| Crystal | Symmetry | Method | Volume [Å³/atom] |
|---|---|---|---|
| Al2Ga2As3Sb | Cm, monoclinic | PET-MAD-S 1.6 (machine-learned potential) | 24 |
| ZnHgS2 | Cm, monoclinic | GGA-PBEsol | 22 |
| Mn7P4 | P-6m2, hexagonal | GGA-PBEsol | 11 |
| BSe | R-3m, rhombohedral | r²SCAN+rVV10 | 16 |